Formula & Symmetry & Case & Theory & Result \\
\hline
MoTi$_3$NbN$_5$ & I4mm, No. 107 & - & rev-vdW-DF2 & density of states N(E) averaged over approximately E$_F$ ± 0.2 eV 0.485 states/eV per atom \\
WCu & R-3m, No. 166 & - & DFT (PBE) & density of states N(E) averaged over approximately E$_F$ ± 0.2 eV 0.616 states/eV per atom; mean carrier speed at the Fermi energy 5.647 10⁵ m/s \\
IrAg$_3$ & Cmmm, No. 65 & at 4 GPa & LDA (VWN) & density of states N(E) averaged over approximately E$_F$ ± 0.2 eV 0.597 states/eV per atom; mean carrier speed at the Fermi energy 5.431 10⁵ m/s \\
Ba$_2$PSbSe$_6$ & Fm-3m, No. 225 & on the lattice of Ba2PSbS6 & DFT-LDA & density of states N(E) averaged over approximately E$_F$ ± 0.2 eV 0.454 states/eV per atom \\